Simulation summary

Task: estimate the PBEsol (partly with r2SCAN force constants) + T-matrix result for a substitutional Zn impurity at the C site in 3C-carborundum (charge +4, Zn relaxed off the site, like an interstitial beside a vacancy) (remark: not checked against measurements; the defect's scattering is probably a little low; a charged defect's resonance can depend on the cell's size; from a small supercell, whose images affect the defect strongly).
Answer: minimum resonant phonon-scattering frequency, sharp or broad, from the phase shifts δ(ω) 3.2 THz

Task: estimate the r2SCAN + T-matrix result for a substitutional Pt impurity at the Ga site in IGZO (ZnInGaO₄) in R3m, rhombohedral (ordered model, neutral, 1 unpaired electron) (remark: not checked against measurements; leaves out scattering by the defect's spin or reorientation; the real, disordered material conducts heat much less well).
Answer: minimum resonant phonon-scattering frequency, sharp or broad, from the phase shifts δ(ω) 1.7 THz

Task: estimate the HSE06 (partly with r2SCAN force constants) + T-matrix result for a substitutional Bi impurity at the Ge site in zinc blende GeSi (ordered model, charge +1) (remark: not checked against measurements; the real, disordered material conducts heat much less well).
Answer: minimum resonant phonon-scattering frequency, sharp or broad, from the phase shifts δ(ω) 2.0 THz

Q: What does PBEsol (partly with r2SCAN force constants) + T-matrix give for interstitial Al in diamond cubic Si in Fd-3m (charge +2, 1 unpaired electron) (remark: not checked against measurements; leaves out scattering by the defect's spin or reorientation)?
A: The minimum resonant phonon-scattering frequency, sharp or broad, from the phase shifts δ(ω) is 6.3 THz.